First-principles data

| Crystal | System | Theory | Result |
|---|---|---|---|
| gaseous Ge(OH)(acac)⁻ | doublet, anion of: (acetylacetonato)(hydroxo)germanium | ωB97X-D3(BJ) | shortest distance from the central germanium atom to a ligand oxygen atom 1.850 angstrom; max. central atom-ligand distance d(Ge-O) 1.913 angstrom; O-Ge-O bond angle (min.) 92 degrees; largest ∠O–Ge–O 96 degrees |
| gaseous GeO(OH)⁻ | singlet, anion of: hydroxooxogermanium | ωB97X-D3(BJ) | shortest distance from the central germanium atom to a ligand oxygen atom 1.684 angstrom; max. central atom-ligand distance d(Ge-O) 1.876 angstrom; O–Ge–O valence angle 103 degrees |